formula; symmetry; system; method; remark; result
Heusler TiCo2Al; Fm-3m; (110) surface, 4.1 Å film; PBEsol+DMFT; -; computed band gap 0.0 eV
Ca₂Pt₃RhSn₄; P4̄m2, tetragonal; neutral antisite Rh on the Pt sublattice (4-fold site), calculated in a cell of 30 atoms; r²SCAN; -; density of electronic states g(E) within roughly 0.4 eV on either side of the Fermi level 0.408 states/eV per atom
CaMgO₈S₂; P3̄m1, trigonal; -; MACE-MPA-0+D3(BJ) (machine-learned potential); -; "elastic stiffness constant C44 36.51 GPa; Voigt-Reuss-Hill Poisson ratio ν_VRH 0.321; isotropic aggregate VP 6.304 km s⁻¹; polycrystalline shear wave velocity 3.236 km s⁻¹; elastic Debye temperature θD 465.0 K"
Cs2ScTlI6; R-3; Br substituting for I, 1 in 18; TPSS; doubtful: it includes the strain energy of another functional's geometry; energy of substitution -0.6 eV
Ti2Pt6Cu3Ag; Cm; -; r2SCAN+SOC; -; formation energy per atom -0.5 eV per atom
Cd₂MgO₇Zn₄; Cm, monoclinic; neutral interstitial O, calculated in a cell of 42 atoms; DSH; -; "computed largest gap near EF 3.335 eV; computed electronic gap between occupied and empty levels 3.335 eV"
bixbyite In₂O₃; -; Cr-on-In substitution (site 1 of 2), substitution level 1/16; r²SCAN; -; energy of substitution -1.1 eV
O₃PtSr; R3̄, rhombohedral; -; HISS; -; computed band gap 4.0 eV
Ge₃La₂Pt₂Si; Amm2, orthorhombic; -; r²SCAN; -; average bond length from Ge to its 3 closest atoms 2.521 Å
PtAu3; P-6m2; Pd substituting for Pt, 1 in 9; PBEsol+DMFT; -; "maximum dynamically screened moment of a d shell in the paramagnetic state 0.041 μB; largest instantaneous d-electron local moment 0.715 μB"
ErFe2Si2; I4/mmm; -; HISS; -; "density of electronic states g(E) within roughly 0.2 eV on either side of the Fermi level 0.202 states/eV per atom; spin polarization near the Fermi level -3.40 %; maximum local spin moment 2.982 μB"
Cs3CdCl5; I4/mcm; neutral Cl vacancy (6-fold site), 36-atom cell; PBE0-1/3; doubtful; computed largest gap near EF 2.883 eV